DFT results

DFT-HSE06 run on YBiO₄ in I4₁/amd finished: effective mass of electrons = 0.32 m₀
RPA@r2SCAN run on TaRhAuZn in I4̄m2 (remark: doubtful: it includes the strain energy of another functional's geometry) finished: formation energy = -0.2 eV per atom
r2SCAN+D3(BJ) run on Sb₈Se₉ in R3̄m, (0001)-plane biaxial strain: +2% finished: average volume per atom = 28 Å^3/atom
DFT-r2SCAN run on La₃Au₂ in I4/mmm finished: average volume per atom = 29 Å^3/atom
DFT-r2SCAN run on LaYCu₂Ni₂ in P3̄m1 finished: electronic DOS in a window of about ±0.2 eV centered on the Fermi energy = 0.643 states/eV per atom
rev-vdW-DF2 run on MoPtSe₂Te₂ in Cm finished: formation energy = -0.3 eV per atom
DFT-PBEsol run on Ti₄NiAg in P4/mmm finished: average volume per atom = 15 Å^3/atom
HSE12s run on Mg2NiCd in Fm-3m (remark: without LO-TO splitting) finished: highest phonon wavenumber at q = 0 (without LO–TO splitting) = 257 1/cm
DFT-r2SCAN run on ScGeBiTe₄, freestanding sheet, both in-plane lattice constants changed by +1.5% finished: effective mass of electrons = 0.51 m₀
r2SCAN0 run on CsGeO6Cl in P312, +0.8% uniaxial strain along [11-20] finished: theoretical smallest direct gap = 5.420 eV
HSE06+BSE run on C14H24Si2 in C2/m, at 0.5 GPa finished: exciton binding energy (lowest direct state) = 2.367 eV, refractive index at 589 nm including excitonic effects = 1.772
DFT-HSE06 run on BaAl₂TiO₆ in R3̄ finished: theoretical electronic band gap = 5.0 eV
DFT-r2SCAN run on Cs₂MnI₆ in Fm3̄m finished: mass density = 4.701 g/cm³, mean nearest-neighbour distance = 3.031 angstrom, lattice parameter a = 11.52 angstrom, mean bond length between the Cs site and its 12 nearest neighbours = 4.076 angstrom
DFT-r2SCAN run on Mn2PtNiN in P4/mmm, at 10 GPa finished: total magnetic moment per atom = 1.6 μ_B/atom
DFT-r2SCAN run on Mn₆Ge₂P in P6̄2m, ferromagnetically ordered (remark: doubtful: it relaxed to a cell whose proportions differ from the given one's by over 8%) finished: electronic DOS in a window of about ±0.2 eV centered on the Fermi energy = 0.268 states/eV per atom, spin polarisation in the vicinity of the Fermi level = -29.54 %, max. atomic spin moment ms = 3.356 μ_B
DFT (LDA) run on ordered Hf₀.₅Zr₀.₅NbGa in P4/nmm (remark: doubtful: it includes the strain energy of another functional's geometry) finished: formation energy = -0.4 eV per atom
DFT-r2SCAN run on SrMoWS6 in C2/m finished: effective mass of electrons = 0.60 m₀
DFT-PBEsol run on Lu₂O₃ in Cmcm, (010)-plane biaxial strain: -3% finished: median optical transition energy E_med = 8.801 eV, strain energy per atom = 25.06 meV/atom, direction-averaged in-plane stress σip (positive for tension) = -10.82 GPa
DFT-HSE06 run on FeCo₂Rh in I4̄m2 (remark: doubtful: it includes the strain energy of another functional's geometry) finished: formation energy = -0.2 eV per atom
MACE-MPA-0 (machine-learned potential) run on C14H14Cl2N2OHg in P-1 (remark: doubtful: it includes the strain energy of another functional's geometry) finished: formation energy = -0.2 eV per atom
r2SCAN+D3(BJ) run on C₂₀Br₁₄N₄ in P1̄, at p = 3 GPa (remark: doubtful) finished: hole effective mass (harmonic mean over directions) = 1.752 m₀
optB88-vdW run on ordered LiAlSe₀.₅S₁.₅ in P1, ordered, space group P1, 58% unlike pairs finished: hole effective mass (harmonic mean over directions) = 0.951 m₀
TASK run on Ba₂Hf₂ZrO₈ in C2/m (remark: doubtful) finished: hole effective mass (harmonic mean over directions) = 2.874 m₀
GW (G₀W₀@r2SCAN) run on Ta₂O₅ in C2/m finished: theoretical electronic band gap = 3.6 eV [experimental value: Ta2O5 (phase not stated): band gap 4.0 eV]
PBEsol+DMFT run on Co₃Cu in P6̄m2 finished: largest long-lived d-shell local moment in the paramagnetic state = 0.773 μ_B, maximum instantaneous local moment of a d shell = 1.603 μ_B, quasiparticle mass enhancement = 2.144
PBEsol+DMFT run on CoCu₄In in F4̄3m, under biaxial strain of +1.6% in the (001) plane, other dimensions fixed (remark: doubtful: the result may have an error that comes from the set-up or the analysis) finished: largest long-lived d-shell local moment in the paramagnetic state = 1.512 μ_B, maximum instantaneous local moment of a d shell = 1.810 μ_B, quasiparticle mass enhancement = 4.318
TM run on Pt4NiCu5 in P4/mmm, +2% biaxial strain in the (001) plane, other dimensions held finished: total magnetic moment per atom = 0.1 μ_B/atom
DFT-r2SCAN run on Co₂NiIn in P4/mmm (remark: without LO-TO splitting) finished: highest phonon wavenumber at q = 0 (without LO–TO splitting) = 258 1/cm
DFT-HSE06 run on RuCu3Al6 in P3m1, +2.4% shear strain between [1-100] and [0001] finished: electronic DOS in a window of about ±0.2 eV centered on the Fermi energy = 0.168 states/eV per atom, strain energy per atom = 2.079 meV/atom, shear stress σs = 1.815 GPa
DFT-r2SCAN run on cubic perovskite SrTaO₃, (110)-plane biaxial strain: +4.5% finished: average volume per atom = 14 Å^3/atom
DFT-r2SCAN run on HfTiCoSi₂ in I4̄m2 (remark: doubtful) finished: average volume per atom = 16 Å^3/atom
DFT-r2SCAN run on Fe₈Pt₆CoPd in P1̄, at p = 5 GPa finished: distance from Pt to its farthest first-shell neighbor = 2.789 angstrom, volume strain εV = -2.267 %